Computed values

Compound  System  Theory  Remark  Vacancy exchange barrier with a neighboring Ta vacancy [eV]
Ir on Ta's site in amorphous Ru50Ta50  mean over sites  RPBE on r2SCAN geometries  not checked against measurements; a learned potential made the glass; only 1 site gave a value; sites were chosen for an easy hop of the host's atom  1.41
Pd on Ta's site in amorphous Ta50N32O18  mean over sites  RPBE on r2SCAN geometries  not checked against measurements; a learned potential made the glass; some hops end in hardly any well; sites were chosen for an easy hop of the host's atom  1.83